Computed values

polar orthorhombic (Pca21) ZrO2 with N on 3.12% of the anion sites and compensating vacancies on 1.56% of the O sites, (001) film at 0% biaxial strain, Zr32O61N2 cell, uniform polarization reversal through the tetragonal structure
functional: HSE06 on r2SCAN+rVV10 geometries
calculated energy band gap (at the transition state): 4.74 eV

two-layer SnSSe on SnS2 heterostructure in the AbC BaC stacking, with Se-Sn-S sequence from the bottom in the top layer, bottom-up stacking notation, uppercase anions, strained into a commensurate 1×1 cell
functional: rev-vdW-DF2 with spin-orbit coupling
remark: not checked against measurements
calculated energy band gap: 0.45 eV

stack of two MoSSe monolayers with opposing dipoles (Se-Mo-S/S-Mo-Se) in the AbA BcB arrangement, εxx = εyy = -4%, atomic planes listed from the bottom, A/B/C for anions and a/b/c for cations
functional: HSE06 on r2SCAN+rVV10 geometries
remark: not checked against measurements
calculated energy band gap: 1.81 eV

(Ga, P) co-doped monoclinic Hf0.5Zr0.5O2 (P21/c) with 6.25% Ga and 6.25% P on the cation sites, zero external stress, random alloy modelled by one Hf14Zr14Ga2P2O64 SQS
functional: HSE
remark: not checked against measurements
calculated energy band gap (counting any defect levels): 5.36 eV

Ca/Ta-codoped ZrO2 in the antipolar Pbca phase, 6.25 cation% Ca and 12.5 cation% Ta, zero external stress, random alloy modelled by one Zr26Ta4Ca2O64 SQS
functional: HSE06 on r2SCAN+rVV10 geometries
remark: not checked against measurements
calculated energy band gap (counting any defect levels): 4.78 eV

monoclinic P21/c Hf0.5Zr0.5O2 with 6.25% cation-site Li doping and 4.69% of O sites vacant for charge compensation, zero external stress, random alloy modelled by one Hf15Zr15Li2O61 SQS
functional: HSE06 on r2SCAN+rVV10 geometries
remark: not checked against measurements
calculated energy band gap (counting any defect levels): 5.33 eV

antipolar orthorhombic (Pbca) Hf0.5Zr0.5O2 with Sr on 3.12% of the cation sites and compensating vacancies on 1.56% of the O sites, clamped to the polar phase's (001) plane at +2% biaxial strain, in its own lowest orientation, one quasi-random Zr16Hf15SrO63 cell
functional: GGA-PBEsol
remark: not checked against measurements
calculated energy band gap (counting any defect levels): 3.86 eV

(Si, C)-codoped AlN in the layered hexagonal structure (buckling fixed at zero, 8.33% cation and 8.33% anion substitution, respectively), zero external stress, random alloy modelled by one Al44Si4C4N44 SQS
functional: HSE06 on r2SCAN+rVV10 geometries
remark: this method missed its lab check
calculated energy band gap (counting any defect levels): 4.38 eV

polar Pca2₁ phase of HfO2 with 6.25 cat.% Y and compensating vacancies on 1.56% of O sites, ε = -2% (biaxial), (111) film, Hf30Y2O63 SQS supercell, uniform P reversal, spacer and polar layers trading places
functional: HSE06 on r2SCAN+rVV10 geometries
calculated energy band gap (at the transition state): 5.30 eV

rock salt Al0.75Sc0.25N with Be on 2.08% of the cation sites and O on 2.08% of the anion sites, stress-free, one quasi-random Al35Sc12BeN47O cell
functional: r2SCAN+rVV10
remark: the same calculation in HSE06 missed its lab check
calculated energy band gap (counting any defect levels): 2.26 eV

CuInP2S6-type monolayer of AgScP2Se6, relaxed from a polar starting point, upward polarization
functional: r2SCAN+rVV10
remark: not checked against measurements; it has no polar well
calculated energy band gap: 1.90 eV

monoclinic (P21/c) Hf0.25Zr0.75O2 with Al on 6.25% of the cation sites and compensating vacancies on 1.56% of the O sites, stress-free, one quasi-random Zr23Hf7Al2O63 cell
functional: GGA-PBEsol
remark: not checked against measurements
calculated energy band gap (counting any defect levels): 3.64 eV

bilayer of GaSe-type Ga2SeTe (Te-Ga-Ga-Se from the bottom) on SnSe2 in AbC BccB stacking, bottom-up stacking notation, uppercase anions, strained into a commensurate 1×1 cell
functional: HSE06 on r2SCAN+rVV10 geometries
remark: not checked against measurements
calculated energy band gap: 0.30 eV

polar orthorhombic (Pca21) Hf0.5Zr0.5O2 with Al on 6.25% of the cation sites and Ta on 6.25% of the cation sites, εxx = εyy = 0% referred to the polar phase's (001) plane, this phase's own lowest-energy orientation, one SQS realization, Hf14Zr14Al2Ta2O64
functional: HSE06 on r2SCAN+rVV10 geometries
remark: not checked against measurements
calculated energy band gap (counting any defect levels): 5.36 eV

polar orthorhombic (Pca21) HfO2 with Ti on 12.5% of the cation sites, clamped to the polar phase's (111) plane at +2% biaxial strain, in its own lowest orientation, one quasi-random Hf28Ti4O64 cell
functional: LDA
remark: not checked against measurements
calculated energy band gap (counting any defect levels): 2.87 eV

ZrSSe (Se-Zr-S from the bottom) on GaSe bilayer in AbbA CaB stacking, bottom-up stacking notation, uppercase anions, strained into a commensurate 1×1 cell
functional: LDA
remark: not checked against measurements
calculated energy band gap: 0.40 eV